First-principles data

- Pca2_1 HfO2 (111) slab in vacuum (5 cation layers), c-axis polarization, substitution of 2 F for one O on both sides of the slab (2 per side, cell area 45 Å²): r²SCAN+rVV10 (remark: not checked against measurements; includes the effect of the field from its faces' net charge; it may have no barrier to the lower form; only metastable) surface excess energy per unit area, averaged over the top and bottom surfaces and referenced to the crystal and free HF and H2O at 0 K 0.196 J/m^2, ΔE vs. bulk m-phase (P21/c) and free HF and H2O at 0 K 99.8 meV per cation, E(products) − E(reactants) per O replaced by 2 F when the clean slab reacts with HF and liberates H2O -2.196 eV, energy relative to the most stable structure found for this film 7 meV per cation
- Pca2_1 ZrO2 (001) slab in vacuum (2 cation layers), polar axis ∥ c, H2O coverage of 2 per 27 Å² cell on each face, face signs from as-cut P: one-shot HSE06 on r²SCAN+rVV10 orbitals and geometries (remark: not checked against measurements; the film left that phase as it relaxed, and what it became depends on the search) surface excess energy per unit area relative to the parent crystal and gaseous H2O at 0 K, averaged over both sides -0.118 J/m^2, excess energy over the bulk monoclinic (P21/c) polymorph and free H2O molecules at 0 K -35.6 meV per cation
- a free-standing (111) film of 5 cation layers cut from polar orthorhombic (Pca21) Hf0.5Zr0.5O2, polar axis c, Hf and Zr in alternate planes, with 5 H2O taken up on each face per 45 Å² cell: r²SCAN on r²SCAN+rVV10 geometries (remark: not checked against measurements; includes the effect of the field from its faces' net charge) surface excess energy per unit area relative to the parent crystal and gaseous H2O at 0 K, averaged over both sides -0.437 J/m^2, excess energy over the bulk monoclinic (P21/c) polymorph and free H2O molecules at 0 K -69.3 meV per cation